| crystal | symmetry | system | method | remark | result |
|---|---|---|---|---|---|
| ZnMgSe2 | #115 | Pd replacing Zn (Pd_Zn), an ordered alloy | r2SCAN+rVV10 with HSE06 band edges | - | zero phonon line (hole capture at charge -1) 1.69 eV; relaxation energy (hole capture at charge -1) 0.30 eV; mean phonon energy (hole capture at charge -1) 26 meV; lower bound on the Huang Rhys factor (hole capture at charge -1) 11.6; classical barrier to nonradiative capture (hole capture at charge -1) 1.57 eV; emission width at 300 K (hole capture at charge -1) 0.31 eV |
| AlInP2 | #115 | O replacing P (O_P) | r2SCAN with HSE06 band edges | this method missed its lab check on levels | zero phonon line (electron capture at charge +1) 1.14 eV; relaxation energy (electron capture at charge +1) 0.43 eV; mean phonon energy (electron capture at charge +1) 28 meV; lower bound on the Huang Rhys factor (electron capture at charge +1) 15.4; classical barrier to nonradiative capture (electron capture at charge +1) 0.28 eV; emission width at 300 K (electron capture at charge +1) 0.37 eV |
| CaF2 | Fm-3m | K on Ca's site | r2SCAN with HSE06 band edges + a polaron self-interaction correction | this method missed its lab check on levels | zero phonon line (electron capture at charge 0) 7.00 eV; relaxation energy (electron capture at charge 0) 2.79 eV; mean phonon energy (electron capture at charge 0) 54 meV; lower bound on the Huang Rhys factor (electron capture at charge 0) 52.0; classical barrier to nonradiative capture (electron capture at charge 0) 1.59 eV; emission width at 300 K (electron capture at charge 0) 1.03 eV |
| zinc-blende ZnS | F-43m | interstitial W | r2SCAN with HSE06 band edges | a lower state may be missing | zero phonon line (hole capture at charge +1) 1.79 eV; relaxation energy (hole capture at charge +1) 0.35 eV; mean phonon energy (hole capture at charge +1) 30 meV; lower bound on the Huang Rhys factor (hole capture at charge +1) 11.4; classical barrier to nonradiative capture (hole capture at charge +1) 1.50 eV; emission width at 300 K (hole capture at charge +1) 0.33 eV |
| BiSbTe3 | P2/m | Nb on Bi's site, an ordered alloy | HSE06 hybrid DFT | an unsure finite-size correction; a charge may not be stable; this method missed its lab check on levels | zero phonon line (electron capture at charge +1) 0.36 eV; relaxation energy (electron capture at charge +1) 0.12 eV; emission peak if radiative (electron capture at charge +1) 0.25 eV; emission width at 300 K (electron capture at charge +1) 0.18 eV |
| 3R-MoS2 | #160 | Be replacing Mo (Be_Mo) | HSE06 hybrid DFT | a lower state may be missing | zero phonon line (hole capture at charge -2) 0.75 eV; relaxation energy (hole capture at charge -2) 0.01 eV; emission peak if radiative (hole capture at charge -2) 0.74 eV; emission width at 300 K (hole capture at charge -2) 0.05 eV |
| rhombohedral TiBaO3 | #160 | Rh replacing Ti (Rh_Ti) | DD-RSH-CAM | a charge may not be stable | zero phonon line (electron capture at charge 0) 3.41 eV; relaxation energy (electron capture at charge 0) 1.08 eV; mean phonon energy (electron capture at charge 0) 74 meV; lower bound on the Huang Rhys factor (electron capture at charge 0) 14.6; classical barrier to nonradiative capture (electron capture at charge 0) 1.24 eV; emission peak if radiative (electron capture at charge 0) 2.32 eV |
| cubic La2O3 | - | interstitial Ar atom (Ar_i) | HSE06 hybrid DFT | the carriers may be the host's own; a lower state may be missing; this method missed its lab check on levels | zero phonon line (hole capture at charge -1) 4.55 eV; relaxation energy (hole capture at charge -1) 0.95 eV; mean phonon energy (hole capture at charge -1) 45 meV; lower bound on the Huang Rhys factor (hole capture at charge -1) 20.8; classical barrier to nonradiative capture (hole capture at charge -1) 3.43 eV; emission peak if radiative (hole capture at charge -1) 3.60 eV |
| YAG (Al5Y3O12) | - | Cu replacing Y (Cu_Y) | r2SCAN with HSE06 band edges | this method missed its lab check on levels | zero phonon line (hole capture at charge -2) 4.07 eV; relaxation energy (hole capture at charge -2) 1.14 eV; mean phonon energy (hole capture at charge -2) 59 meV; lower bound on the Huang Rhys factor (hole capture at charge -2) 19.2; classical barrier to nonradiative capture (hole capture at charge -2) 1.89 eV; emission width at 300 K (hole capture at charge -2) 0.68 eV |
| ferroelectric NbLiO3 | - | Mn replacing Li (Mn_Li) | DD-RSH-CAM | this method missed its lab check on levels | zero phonon line (electron capture at charge +2) 3.36 eV; relaxation energy (electron capture at charge +2) 1.79 eV; mean phonon energy (electron capture at charge +2) 70 meV; lower bound on the Huang Rhys factor (electron capture at charge +2) 25.5; classical barrier to nonradiative capture (electron capture at charge +2) 0.34 eV; emission peak if radiative (electron capture at charge +2) 1.57 eV |
| ZrSiO4 | I41/amd | interstitial Ru | DD-RSH-CAM | a lower state may be missing; this method missed its lab check on levels | zero phonon line (hole capture at charge +1) 5.11 eV; relaxation energy (hole capture at charge +1) 1.85 eV; mean phonon energy (hole capture at charge +1) 62 meV; lower bound on the Huang Rhys factor (hole capture at charge +1) 30.1; classical barrier to nonradiative capture (hole capture at charge +1) 1.43 eV; emission peak if radiative (hole capture at charge +1) 3.25 eV |
| orthorhombic YF3 | Pnma | Br on F's site, on the 4c site with 3 Y + 8 F neighbours at a mean 2.63 Å | DD-RSH-CAM | a charge may not be stable | zero phonon line (electron capture at charge +1) 8.76 eV; relaxation energy (electron capture at charge +1) 1.59 eV; mean phonon energy (electron capture at charge +1) 49 meV; lower bound on the Huang Rhys factor (electron capture at charge +1) 32.8; classical barrier to nonradiative capture (electron capture at charge +1) 8.07 eV; emission peak if radiative (electron capture at charge +1) 7.17 eV |